[PBEsol] Rh4Ni (C2/m, no. 12): density of states within about 0.4 eV of the Fermi energy = 1.471 states/eV per atom, spin polarisation of the electronic states near the Fermi level = -6.69 %, Hill-averaged shear modulus GH = 156.4 GPa, isotropic Young's modulus in the Voigt–Reuss–Hill (VRH) scheme = 395.4 GPa, largest atomic spin magnetic moment = 0.457 Bohr magnetons, Hill-averaged Poisson ratio = 0.264
[r2SCAN] ordered Zr0.75Ti0.25N (C2/m, no. 12), O substituting for N (O_N) (next to 2 Ti and 4 Zr), 25% O: density of states within about 0.4 eV of the Fermi energy = 0.383 states/eV per atom
[PBEsol] neptunium monosulfide (NpS) (Pm-3m, no. 221), neutral Np monovacancy (V_Np), 32-atom cell: density of states within about 0.4 eV of the Fermi energy = 2.295 states/eV per atom, spin polarisation of the electronic states near the Fermi level = 83.34 %, total spin magnetic moment of the cell = 67.05 Bohr magnetons, largest atomic spin magnetic moment = 3.744 Bohr magnetons
[optPBE-vdW] Cr4NiGaS8 (F-43m, no. 216), neutral Ni-on-Cr antisite defect (Ni_Cr), 28-atom cell: density of states within about 0.4 eV of the Fermi energy = 0.481 states/eV per atom, spin polarisation of the electronic states near the Fermi level = 43.35 %, total spin magnetic moment of the cell = 19.28 Bohr magnetons, largest atomic spin magnetic moment = 2.728 Bohr magnetons
[WC] Sc3Cu4Sn2 (P31m, no. 157), Pt substituting for Cu (Pt_Cu) (9-fold site), 1 in 12: density of states within about 0.4 eV of the Fermi energy = 0.603 states/eV per atom
[r2SCAN+SOC] PdNi2B (Cmcm, no. 63), Cl substituting for B (Cl_B), 1 in 6: density of states within about 0.4 eV of the Fermi energy = 0.768 states/eV per atom
[PBEsol] TiPtAl (P63/mmc, no. 194), neutral Al-on-Ti antisite defect (Al_Ti), 36-atom cell: density of states within about 0.4 eV of the Fermi energy = 0.693 states/eV per atom
[AM05] AgTlO2 (R-3m, no. 166), Au substituting for Ag (Au_Ag), 11.1% Au: density of states within about 0.4 eV of the Fermi energy = 0.318 states/eV per atom
[HSE06] Sc6ZnSb2 (P-62m, no. 189), neutral Sb monovacancy (V_Sb), 27-atom cell: density of states within about 0.4 eV of the Fermi energy = 0.817 states/eV per atom
[PBEsol] NaIrPb2O6 (R3, no. 146), neutral H at an interstitial site (H_i), 40-atom cell: density of states within about 0.4 eV of the Fermi energy = 0.374 states/eV per atom
[LDA] ZrTi2C3 (I4/mmm, no. 139), Si substituting for C (Si_C) (next to 2 Ti and 4 Zr), 1 in 15: density of states within about 0.4 eV of the Fermi energy = 0.184 states/eV per atom
[r2SCAN+SOC] Y5SnSe4 (I4/m, no. 87), Te substituting for Se (Te_Se), 1 in 12: density of states within about 0.4 eV of the Fermi energy = 0.410 states/eV per atom
[HSE06] Sc2IrAl (Fm-3m, no. 225): density of states within about 0.4 eV of the Fermi energy = 0.263 states/eV per atom
[MS0] Ti4NbAl11 (P4mm), neutral Ti vacancy (site 4 of 4), 64-atom cell: density of states within about 0.4 eV of the Fermi energy = 0.381 states/eV per atom
[optB88-vdW] ScNi2Zn10 (P-1, no. 2), neutral Sc-on-Ni antisite defect (Sc_Ni) (site 2 of 2), 26-atom cell: density of states within about 0.4 eV of the Fermi energy = 0.406 states/eV per atom
[r2SCAN+rVV10] La3Pd2Ni7 (C2/m, no. 12): density of states within about 0.4 eV of the Fermi energy = 0.740 states/eV per atom